Calculated properties

compound	symmetry	case	functional	remark	result
cubic TaOs2Al(110) slab	Fm-3m	8.7 Å slab	PBE	doubtful: it includes the strain energy of another functional's geometry	specific surface energy 2.8 J/m^2
CoZnO3	R-3	neutral Co vacancy, 40-atom cell	PBE	-	avg. 1NN radial relaxation around the defect (+ outward, − inward) 0.214 Å; largest host-atom relaxation distance 0.354 Å